First-principles data

Rb2ThCl6 (space group P2_1/c, #14) was studied in r2SCAN+rVV10, where its mean atoms-in-molecules (AIM) charge on Rb equals 0.88 e, its mean atoms-in-molecules (AIM) charge on Th equals 2.59 e and its mean atoms-in-molecules (AIM) charge on Cl equals -0.72 e.
SrMnAl11 (space group C2/m, #12) was studied in DFT-r2SCAN, where its magnetic moment per atom equals 0.00 μB/atom.
RhPt8Al2 (space group C2/m, #12) was studied in DFT-r2SCAN, where its Rh 4d PDOS at EF (states/eV/Rh atom) equals 1.65, its Pt 5d PDOS at EF (states/eV/Pt atom) equals 0.84 and its Al 3p PDOS at EF (states/eV/Al atom) equals 0.15.
Within DFT-r2SCAN, La2Ni3RhSb4 (space group P-4m2, #115) is found to have a number of 4d electrons per rhodium atom in filled states of 8.5, an occupied Rh 4d band centre relative to EF of -2.43 eV, a number of 5s electrons per antimony atom in filled states of 1.6, an occupied Sb 5s band centre relative to EF of -10.04 eV, a number of 5p electrons per antimony atom in filled states of 3.5 and an occupied Sb 5p band centre relative to EF of -3.76 eV.